Calculations on VMo4GeSi2 [I4/mcm, No. 140] with HSE06 yield a calculated bandgap of 0.00 eV.
Calculations on Ba3LaO4(010) [C2/m, No. 12] (9.4 Å slab) with HSE06 yield a calculated bandgap of 0.00 eV.
Calculations on AuBiO2 [P2_1/m, No. 11] with HISS yield a calculated bandgap of 2.14 eV.
With evGW0@PBEsol, we obtain for Sc3Ag3TeSe5 [P31m, No. 157] a calculated bandgap of 1.72 eV.
With HSE06, we obtain for MnFe5CoGe [Pm] a calculated bandgap of 0.00 eV.
Calculations on a (110) surface slab of CsSnS3 (about 7 Å thick, with oxygen in place of the outermost sulfur) with HSE06 yield a calculated bandgap of 3.12 eV.
Calculations on Pd8Si2P [C2/m, No. 12] with HSEsol yield a calculated bandgap of 0.00 eV.
Calculations on β-plutonium(III) oxide(10-11) (8.5 Å slab) with PBEsol (remark: doubtful) yield a calculated bandgap of 0.00 eV.
With PBEsol, we obtain for CaCu2Si(10-10) [R-3m, No. 166] (3.5 Å slab) a calculated bandgap of 0.00 eV.
Calculations on YZr4N4(001) [I4/m, No. 87] (4.5 Å slab) with HISS yield a calculated bandgap of 0.00 eV.
With HSE06, we obtain for BeZn4S3Te2(11-20) [R3m, No. 160] (7.9 Å slab) a calculated bandgap of 2.82 eV.
With HSE06, we obtain for ScIn2GaO6 [R3, No. 146] a calculated bandgap of 3.98 eV.